- galena (lead sulfide), Zr-on-Pb substitution (Zr_Pb): DD-RSH-CAM (remark: a further charge may be stable; this method missed its lab check) highest stable charge 2 e, lowest stable charge 0.00 e
- aluminum arsenide (AlAs), interstitial Ca (Ca_i) diffusion, path: the lowest for long-range travel, charge +2: DFT-PBEsol (remark: not checked against measurements) migration barrier 1.40 eV, migration volume (positive if pressure raises the barrier) 6.6 Å³, slope of the migration barrier with tensile biaxial strain in the (001) plane -30 meV/%, slope of the migration barrier with tensile strain under uniaxial stress along [110] (minimum over orientations) -58 meV/%, slope of the migration barrier with tensile strain under uniaxial stress along [110] (maximum over orientations) 29 meV/%